Simulation summary

compound & symmetry & case & method & remark & lowest resonant phonon-scattering frequency (sharp or broad, from the scattering phase shifts) [THz] \\
\hline
c-boron monoarsenide & - & interstitial Ta, defect charge of +1 & HSE06 (partly with r2SCAN force constants) + T-matrix & not checked against measurements; from a small supercell, whose images affect the defect strongly & 2.4 \\
4H-carborundum & - & substitutional Ag impurity at the Si site, 4H, Si(h) site, charge state -1, 2 unpaired electrons & r2SCAN + T-matrix & not checked against measurements; the defect's scattering is probably a little low; a charged defect's resonance can depend on the cell's size; leaves out scattering by the defect's spin or reorientation; rough, as its electronic state depends on the k-points; the force constants are rough; sensitive to a small gap between the defect's levels & 3.1 \\
2H-aluminium nitride & - & substitutional K impurity at the Al site, defect charge of -2 & HSE06 (partly with r2SCAN force constants) + T-matrix & not checked against measurements; the defect's scattering is probably a little low; a charged defect's resonance can depend on the cell's size & 3.9 \\
rhombohedral ZnInGaO$_4$ (IGZO) & No. 160 & substitutional Fe impurity at the Zn site, modeled as ordered, net defect charge +1 e, N↑ − N↓ = 5 & PBEsol (partly with r2SCAN force constants) + T-matrix & not checked against measurements; the defect's scattering is probably a little low; a charged defect's resonance can depend on the cell's size; leaves out scattering by the defect's spin or reorientation; the real, disordered material conducts heat much less well & 4.6 \\
zinc-blende boron monophosphide & - & interstitial As, defect charge of -1 & HSE06 (partly with r2SCAN force constants) + T-matrix & not checked against measurements; from a small supercell, whose images affect the defect strongly & 4.1 \\
BN & F-43m & Cl on N's site, neutral & PBEsol (partly with r2SCAN force constants) + T-matrix & not checked against measurements; from a small supercell, whose images affect the defect strongly & 10 \\
alpha-gallium sesquioxide & - & substitutional Y impurity at the Ga site, neutral charge state & PBEsol (partly with r2SCAN force constants) + T-matrix & not checked against measurements & 3.1 \\